Calculated properties

isolated Cr⁰–Ni⁰ atom pair, lowest electronic state found, relative to the separate atoms
functional: scalar-relativistic PBE0
remark: not checked against measurements
V(r = 1.2 Å): 23.06 eV
V(r = 1.3 Å): 13.76 eV
V(r = 1.4 Å): 8.076 eV
V(r = 1.5 Å): 4.660 eV
V(r = 1.6 Å): 2.596 eV
V(r = 1.8 Å): 0.473 eV